RPBE//rev-vdW-DF2 gives Si$_2$Cl$_6$* on N(CH$_3$)$_2$-precovered Si-terminated t-MoSi$_2$(112) (3.2 N(CH$_3$)$_2$ per nm²) (A = 1.24 nm²) (remark: the same calculation in rev-vdW-DF2 missed its lab check on clean surfaces) an adsorption energy E$_{ads}$ (negative = bound) of 0.33 eV and an adsorption energy difference from the bare surface (positive if weaker) of -0.05 eV. ωB97M-V//r2SCAN+rVV10 predicts that Ga(CH3)3 adsorbed on the clean GaSb(110) surface (adsorbed without dissociation, 0.63/nm²) (remark: the same calculation in r2SCAN+rVV10 missed its lab check; at best metastable, as a reacted form is lower in r2SCAN+rVV10) has an adsorption energy (negative if bound) of -0.86 eV. RPBE//rev-vdW-DF2 gives H$_2$ adsorbed on O-precovered (22.3 nm⁻²) Al-terminated RuAl(100) (A = 1.07 nm²) (remark: the same calculation in rev-vdW-DF2 missed its lab check on clean surfaces; the surface itself rearranges; may include a further rebuilding of the surface) an adsorption energy E$_{ads}$ (negative = bound) of 0.02 eV and an adsorption energy difference from the bare surface (positive if weaker) of 0.01 eV. r2SCAN+rVV10 gives BF$_3$ adsorbed at the bare (110) facet of GaAs (adsorbed without dissociation, 0.74/nm²) (remark: this method missed its lab check) an adsorption energy (negative if bound) of -0.53 eV. RPBE-D3//r2SCAN+rVV10 predicts that CH4 adsorbed on bare anatase TiO2(001) (coverage 0.78 per nm², intact) (remark: the real surface's reconstruction is left out; the surface is metastable, as it has a lower form) has an adsorption energy (negative if bound) of -0.23 eV. ωB97M-V//r2SCAN+rVV10 gives CoCp(CO)2 adsorbed on fluorinated bixbyite Y2O3(111), with 3.1 bridging F per nm² (adsorbed without dissociation, 0.52/nm²) (remark: not checked against measurements) an adsorption energy (negative if bound) of -1.13 eV. optB88-vdW//rev-vdW-DF2 gives HI adsorbed on Ir(111) with a precoverage of 2.9 PF$_3$ nm⁻² (A = 1.03 nm²) (remark: the same calculation in rev-vdW-DF2 missed its lab check on clean surfaces) an adsorption energy E$_{ads}$ (negative = bound) of -0.82 eV. rev-vdW-DF2 predicts that Ni(iPr-amd)2 adsorbed on Ni/Si-terminated NiSi(010) (axes b < a < c) (iPr-amd: N,N'-diisopropylacetamidinate) (remark: this method missed its lab check; the surface itself rearranges) has an adsorption energy E$_{ads}$ (negative = bound) of -3.66 eV and a ΔE$_{form}$ (ref. Ni(s), CH$_4$(g), NH$_3$(g), H$_2$(g)) of 11.33 eV. optB88-vdW//rev-vdW-DF2 predicts that Al(Me-amd)I2 adsorbed on Al/Cu-terminated η2-CuAl(001) (axes b < c < a) (Me-amd: N,N'-dimethylacetamidinate) (remark: the same calculation in rev-vdW-DF2 missed its lab check) has an adsorption energy E$_{ads}$ (negative = bound) of -2.93 eV and a ΔE$_f$ (vs. Al(s), CH$_4$(g), NH$_3$(g), HI(g), H$_2$(g)) of -2.06 eV. HSE06-D3//r2SCAN+rVV10 gives N(SiH3)3 on a clean GaN(10$\bar{1}$0) surface (adsorbed without dissociation, 1.01/nm²) (remark: not checked against measurements; at best metastable, as a reacted form is lower in r2SCAN+rVV10) an adsorption energy (negative if bound) of -1.39 eV. r2SCAN+rVV10//rev-vdW-DF2 gives the AlH$_3$(N(CH$_3$)$_3$) adsorbate on the Al,Co-terminated CoAl(110) slab bearing 3.3 preadsorbed CH$_2$CHCH$_2$ per nm² (A = 0.91 nm²) (remark: the same calculation in rev-vdW-DF2 missed its lab check on clean surfaces; the slab's lower magnetic state isn't used) an adsorption energy E$_{ads}$ (negative = bound) of -3.32 eV. rev-vdW-DF2 gives SiH$_4$/CoSi$_2$(111) (Si-terminated) with 3.4 EtCp/nm² preadsorbed (A = 1.49 nm²) (remark: this method missed its lab check on clean surfaces; the layer has a lower arrangement that the search missed) an adsorption energy E$_{ads}$ (negative = bound) of -0.25 eV. r2SCAN+rVV10//rev-vdW-DF2 gives adsorbed CH$_3$ on a NiAl(110) surface terminated by aluminum and nickel and already carrying 2.4 acetylacetonate ligands per square nanometer (1.64 nm² cell, acac: acetylacetonate) (remark: the same calculation in rev-vdW-DF2 missed its lab check on clean surfaces) an adsorption energy E$_{ads}$ (negative = bound) of -1.62 eV. RPBE//rev-vdW-DF2 predicts that CH3 adsorbed on Mo(110) precovered with 3.6 PF3 per nm² (1.12 nm² cell) (remark: the same calculation in rev-vdW-DF2 missed its lab check on clean surfaces) has an adsorption energy E$_{ads}$ (negative = bound) of -2.22 eV and an adsorption energy difference from the bare surface (positive if weaker) of -0.17 eV. ωB97M-V//r2SCAN+rVV10 predicts that Cl$_2$ on 1 ML Cl-capped Si(111) (one Cl atop each top Si) (adsorbed without dissociation, 0.87/nm²) (remark: not checked against measurements) has an adsorption energy (negative if bound) of -0.18 eV. r2SCAN+rVV10//rev-vdW-DF2 gives Ru(CH2CHCHCH2)(PhEt) adsorbed on Ru(0001) precovered with 7.5 NH per nm² (1.59 nm² cell, PhEt: ethylbenzene) (remark: the same calculation in rev-vdW-DF2 missed its lab check on clean surfaces; an adsorbate's ring lies on the surface, and has nearly left its metal; the layer has a lower arrangement that the search missed) an adsorption energy E$_{ads}$ (negative = bound) of -2.09 eV. optB88-vdW//rev-vdW-DF2 gives Al(CH3)3 adsorbed on Al-terminated Al3Ti(110) precovered with 3.6 CH3CH(CH3)O per nm² (1.4 nm² cell) (remark: the same calculation in rev-vdW-DF2 missed its lab check on clean surfaces; an adsorbed state may be short-lived) an adsorption energy E$_{ads}$ (negative = bound) of -0.55 eV. HSE06-D3//r2SCAN+rVV10 gives acetylacetone (enol) adsorbed on hydroxylated monoclinic ZrO2(-111), with 2.3 terminal OH, 2.3 bridging OH and 2.3 H2O per nm² (adsorbed without dissociation, 0.75/nm²) (remark: not checked against measurements; at best metastable, as a reacted form is lower in r2SCAN+rVV10) an adsorption energy (negative if bound) of -1.24 eV. optB88-vdW//rev-vdW-DF2 gives SiCl$_4$ adsorbed on N-precovered (11.8 nm⁻²) Si-terminated Mo$_3$Si(110) (A = 1.35 nm²) (remark: the same calculation in rev-vdW-DF2 missed its lab check on clean surfaces; the surface itself rearranges; the layer rearranges into a lower form than its reference; may include a further rebuilding of the surface) an adsorption energy E$_{ads}$ (negative = bound) of -0.64 eV and an adsorption energy difference from the bare surface (positive if weaker) of -0.10 eV. r2SCAN+rVV10 gives Zr(NEtMe)4 adsorbed on bare Al(111) (adsorbed without dissociation, 0.69/nm²) (remark: this method missed its lab check) an adsorption energy (negative if bound) of -1.71 eV. RPBE//rev-vdW-DF2 predicts that O$_2$(ad) on a Rh(211) slab preloaded with 1.7 C5H4Et groups per nm² (A = 1.78 nm²) (remark: the same calculation in rev-vdW-DF2 missed its lab check on clean surfaces; it may split as it lands) has an adsorption energy E$_{ads}$ (negative = bound) of -1.74 eV. r2SCAN+rVV10 predicts that hexafluorobutadiene adsorbed on bare MgO(100) (adsorbed without dissociation, 0.71/nm²) (remark: not checked against measurements; at best metastable, as a reacted form is lower in r2SCAN+rVV10) has an adsorption energy (negative if bound) of -1.16 eV. optB88-vdW//rev-vdW-DF2 gives Al(iPr-amd)(CH$_3$)$_2$ adsorbed on the aluminum-terminated Ni$_2$Al$_3$(10$\bar{1}$1) slab (iPr-amd: N,N'-diisopropylacetamidinate) (remark: the same calculation in rev-vdW-DF2 missed its lab check; some starts fell apart, so it may be short-lived) an adsorption energy E$_{ads}$ (negative = bound) of -1.89 eV and a ΔE$_{form}$ (ref. Al(s), CH$_4$(g), NH$_3$(g), H$_2$(g)) of 4.47 eV. RPBE-D3//r2SCAN+rVV10 predicts that NH2 adsorbed on bare NiO(100) (coverage 0.73 per nm², intact) (remark: not checked against measurements; no Hubbard U) has an adsorption energy (negative if bound) of -1.63 eV. r2SCAN+rVV10 predicts that DMAS on bare IrO$_2$(110) (adsorbed without dissociation, 0.83/nm²) (remark: this method missed its lab check; partly dissociated, with a bond stretched by over 18%; the thin slab distorts; at best metastable, as a reacted form is lower in r2SCAN+rVV10) has an adsorption energy (negative if bound) of -3.37 eV. ωB97M-V//r2SCAN+rVV10 gives α-cristobalite SiO$_2$(101) with 4.9 OCH$_3$ per nm² and adsorbed HBr (adsorbed without dissociation, 0.61/nm²) (remark: not checked against measurements; distant slab atoms move, so it may depend on the cell's size; at best metastable, as a reacted form is lower in r2SCAN+rVV10) an adsorption energy (negative if bound) of -0.29 eV. optB88-vdW//rev-vdW-DF2 predicts that AlH3(N(CH3)3) adsorbed on Al/Rh-terminated RhAl(110) precovered with 5.9 Cl per nm² (1.01 nm² cell) (remark: the same calculation in rev-vdW-DF2 missed its lab check on clean surfaces; the layer rearranges into a higher form than its reference, and a lower one may exist) has an adsorption energy E$_{ads}$ (negative = bound) of -2.84 eV. r2SCAN+rVV10 gives SiMe3(NMe2) adsorbed on bare InAs(110) (coverage 0.64 per nm², intact) (remark: this method missed its lab check) an adsorption energy (negative if bound) of -1.12 eV. RPBE//rev-vdW-DF2 gives Cu(P(CH3)3)(acac) adsorbed on Al-terminated θ-CuAl2(001) precovered with 1.6 acac per nm² (1.83 nm² cell, acac: acetylacetonate) (remark: the same calculation in rev-vdW-DF2 missed its lab check on clean surfaces; the surface itself rearranges; an adsorbed state may be short-lived; it may split as it lands) an adsorption energy E$_{ads}$ (negative = bound) of -0.98 eV. optB88-vdW//rev-vdW-DF2 gives the AlI$_3$/Al$_3$Sc(111) adsorption system (Al/Sc-terminated, 4.3 N(CH$_3$)$_2$/nm² preadsorbed) (A = 1.16 nm²) (remark: the same calculation in rev-vdW-DF2 missed its lab check on clean surfaces; an adsorbed state may be short-lived) an adsorption energy E$_{ads}$ (negative = bound) of -0.94 eV. optB88-vdW//rev-vdW-DF2 gives the Si$_2$Cl$_6$ adsorbate on a C54-type TiSi$_2$(111) slab with Si termination and 3.7 preadsorbed CH$_3$CH(CH$_3$)O per nm² (A = 1.36 nm²) (remark: the same calculation in rev-vdW-DF2 missed its lab check on clean surfaces; the surface itself rearranges) an adsorption energy E$_{ads}$ (negative = bound) of -0.81 eV and an adsorption energy difference from the bare surface (positive if weaker) of -0.16 eV.